Calculations on La2RhIr3P4 in P-4m2 with r2SCAN meta-GGA yield a Rh atomic magnetic moment μ(Rh) of 0.17 μB.
With r2SCAN meta-GGA, we obtain for Ni5PdGa2 in Pbam a Pd atomic magnetic moment μ(Pd) of 0.08 μB.
With r2SCAN+U, we obtain for Rb2UBr4Cl2 in C2/m a U atomic magnetic moment μ(U) of 1.88 μB.
With r2SCAN+U, we obtain for barium manganate (BaMnO4) in P212121 a Mn atomic magnetic moment μ(Mn) of 0.83 μB.